Computed values

Q: What does rev-vdW-DF2//r2SCAN+rVV10 give for the reaction Ru(EtCp)2 → Ru(EtCp)* + EtCp* (Ru(EtCp)2 = bis(ethylcyclopentadienyl)ruthenium) at a full inhibitor layer of pyrrole (bound by pyrrole → C4H4N* + ½ H2; 4.0 per nm²) on bare (111) face of copper (simulation cell cross-section 1.48 nm²) (remark: not checked against measurements; from a constrained structure, not a true saddle; the inhibitors move aside, over an unknown barrier)?
A: The ETS relative to the separated reactants is 3.18 eV, the barrier height measured from the adsorbed state is 4.10 eV and the inhibitor-induced shift in transition-state energy (inhibited minus uninhibited surface, each at its best site) is 3.08 eV.

Task: estimate the optB88-vdW//r2SCAN+rVV10 result for the reaction N-H* + Hf(NMe2)4 → N-Hf(NMe2)3* + HNMe2 (Hf(NMe2)4 = tetrakis(dimethylamido)hafnium) at a full inhibitor layer of bis(dimethylamino)dimethylsilane (bound by SiMe2(NMe2)2 + H* → SiC4H12N* + C2H7N; 2.0 per nm²), less one molecule per cell, on β-Si3N4(0001) surface terminated with 6.0 OH nm⁻² and 6.0 NH nm⁻² (simulation cell cross-section 1.50 nm²) (remark: not checked against measurements; an unconfirmed saddle; other bonds change too; the slab has a lower form).
Answer: ETS relative to the separated reactants 0.51 eV, barrier height measured from the adsorbed state 1.94 eV and inhibitor-induced shift in transition-state energy (inhibited minus uninhibited surface, each at its best site) 1.00 eV

Q: What does optB88-vdW//r2SCAN+rVV10 give for the reaction Hf(NMe2)4 → C8H23HfN4* + H* (by C-H scission; Hf(NMe2)4 = tetrakis(dimethylamido)hafnium) at a full inhibitor layer of thiophene (bound by thiophene → C4H4S*; 2.5 per nm²) on bare (0001) face of ruthenium (simulation cell cross-section 1.57 nm²) (remark: not checked against measurements)?
A: The ETS relative to the separated reactants is -0.51 eV, the barrier height measured from the adsorbed state is 0.58 eV, the inhibitor-induced shift in transition-state energy (inhibited minus uninhibited surface, each at its best site) is 2.22 eV and the energy change of reaction from isolated reactants to adsorbed products is -0.68 eV.

Task: estimate the rev-vdW-DF2//r2SCAN+rVV10 result for the reaction Mo(NtBu)2(NMe2)2 → Mo(NtBu)2(NMe2)* + NMe2* (Mo(NtBu)2(NMe2)2 = bis(tert-butylimido)bis(dimethylamido)molybdenum) at a full inhibitor layer of ethanol (bound by EtOH → C2H5O* + ½ H2; 6.7 per nm²) on bare (110) face of tungsten (simulation cell cross-section 1.48 nm²) (remark: not checked against measurements; a higher saddle may lie on the way; an unconfirmed saddle; the inhibitors move aside, over an unknown barrier).
Answer: ETS relative to the separated reactants 3.67 eV, barrier height measured from the adsorbed state 4.38 eV and inhibitor-induced shift in transition-state energy (inhibited minus uninhibited surface, each at its best site) 8.42 eV

Q: What does optB88-vdW//r2SCAN+rVV10 give for the reaction O-H* + Hf(NMe2)4 → O-Hf(NMe2)3* + HNMe2 (Hf(NMe2)4 = tetrakis(dimethylamido)hafnium) at a full inhibitor layer of butanoic acid (bound by nPrCOOH + OH* → C4H7O2* + H2O; 3.4 per nm²), less one molecule per cell, on a-SiO2 slab with 4.1 surface OH per nm² (simulation cell cross-section 1.45 nm²) (remark: not checked against measurements; from a constrained structure, not a true saddle; one patch of a glass that a learned potential made; the slab has a lower form; the true top may be higher)?
A: The ETS relative to the separated reactants is -1.16 eV and the barrier height measured from the adsorbed state is 0.12 eV.

Task: estimate the rev-vdW-DF2//r2SCAN+rVV10 result for the reaction O-[C6H15Si]* + HfCp(NMe2)3 → O-Hf(C5H5)(NMe2)2* + [C6H15Si]NMe2 (HfCp(NMe2)3 = (cyclopentadienyl)tris(dimethylamido)hafnium) at a full inhibitor layer of butyl(dimethylamino)dimethylsilane (bound by SiMe2(nBu)(NMe2) + H* → SiC6H15* + C2H7N; 2.5 per nm²), less one molecule per cell, on a-HfO2 slab with 6.7 surface OH per nm² (simulation cell cross-section 1.19 nm²) (remark: not checked against measurements; from a constrained structure, not a true saddle; one patch of a glass that a learned potential made).
Answer: ETS relative to the separated reactants 2.98 eV and barrier height measured from the adsorbed state 3.83 eV

Task: estimate the rev-vdW-DF2//r2SCAN+rVV10 result for the reaction Ru(EtCp)2 → C14H17Ru* + H* (by C-H scission, on the surface's metal atoms; Ru(EtCp)2 = bis(ethylcyclopentadienyl)ruthenium) at a full inhibitor layer of isopropanol (bound by iPrOH → C3H7O* + ½ H2; 5.0 per nm²), less one molecule per cell, on bare TiN(100) (1.78 nm² cell) (remark: not checked against measurements).
Answer: ETS relative to the separated reactants 1.63 eV, barrier height measured from the adsorbed state 2.31 eV, inhibitor-induced shift in transition-state energy (inhibited minus uninhibited surface, each at its best site) 1.15 eV and energy change of reaction from isolated reactants to adsorbed products 0.76 eV

Task: estimate the HSE06-D3(BJ)//r2SCAN+rVV10 result for the reaction Hf(MeCp)2Me2 → Hf(MeCp)2Me* + Me* (Hf(MeCp)2Me2 = dimethylbis(methylcyclopentadienyl)hafnium) on amorphous Al2O3 with 7.2 OH per nm² (2.22 nm² cell) (remark: r2SCAN+rVV10 missed its lab check on barriers; a lower path may exist; one patch of a glass that a learned potential made; the slab has a lower form).
Answer: ETS relative to the separated reactants -0.12 eV

Task: estimate the r2SCAN+rVV10 result for the reaction [C4H9O3P]H* + Hf(NMe2)4 → [C4H9O3P]Hf(NMe2)3* + HNMe2 (Hf(NMe2)4 = tetrakis(dimethylamido)hafnium) at a full inhibitor layer of butylphosphonic acid (bound by BuPO3H2 → PC4H10O3* + H*; 3.8 per nm²), less one molecule per cell, on clean (001) surface of C54-TiSi2 (simulation cell cross-section 1.57 nm²) (remark: not checked against measurements; from a constrained structure, not a true saddle; the slab has a lower form; the true top may be higher).
Answer: ETS relative to the separated reactants -0.60 eV and barrier height measured from the adsorbed state 0.31 eV